Calculated properties

With HSE06, we obtain for CsBa2AsBr2 (P-6m2) (-0.75% biaxial strain in the (0001) plane) a calculated lowest direct bandgap of 1.504 eV.

With HSE06@PBE, we obtain for Bi$_{3}$SbSTe$_{5}$ (P1, no. 1) (+0.75% shear deformation between [010] and [100]) a calculated lowest direct bandgap of 0.608 eV.

Calculations on LaAlPAs (P3m1, no. 156) with PBEsol0 yield a calculated lowest direct bandgap of 1.810 eV.

Calculations on KLiS2 (P3m1) with r2SCAN yield a calculated lowest direct bandgap of 1.736 eV.

With r2SCAN0, we obtain for Yb$_{2}$SO (P4/mmm, no. 123) ((001) plane strained biaxially by +2%) a calculated lowest direct bandgap of 1.385 eV.

Calculations on Hf5S6Se4 (P-3m1) (P-3m1 order with 10% unlike pairs) with HSE06@PBE yield a calculated lowest direct bandgap of 1.833 eV.

Calculations on gallium monophosphide with GW (G0W0@PBEsol) yield a calculated lowest direct bandgap of 2.730 eV. When GaP (F-43m) is measured, the smallest direct gap is 2.78 eV (298 K, at zone centre).

With HSE06, we obtain for Ca2H2ClBr (P4mm) (-3% biaxial strain in the (001) plane) a calculated lowest direct bandgap of 5.095 eV.

With LDA, we obtain for SnSiO$_{4}$ (P-6m2, no. 187) a calculated lowest direct bandgap of 2.614 eV.

Calculations on 3R-MoS2 (R3m) (+1.5% biaxial strain in the (0001) plane) with SCAN yield a calculated lowest direct bandgap of 1.677 eV.

With GW (G0W0@PBEsol), we obtain for sodium metabismuthate (R-3c, no. 167) a calculated lowest direct bandgap of 1.160 eV.

Calculations on K4ZnBi2 (C2221) with WC yield a calculated lowest direct bandgap of 0.445 eV.